Computed values

crystal, space group, case, method, result
rhombohedral ordered AlAs0.4P0.6, R3m, -, PBEsol, εs 11
γ-CuTi-type TiAg, -, uniaxially strained by +0.8% along [110], r2SCAN, strain averaged over the two transverse directions -0.316 %
tetragonal Cu2GaAlS4, I-4, -, PET-OMat-S (machine-learned potential), highest Γ-point phonon frequency of the simulation cell 419.5 cm^-1
orthorhombic Cu2MnZrTe4, Fmm2, -, r2SCAN, polycrystalline longitudinal elastic wave velocity vl 3.427 km s⁻¹; transverse acoustic velocity vT in polycrystalline form 1.440 km s⁻¹; Debye temperature (elastic) 157.0 K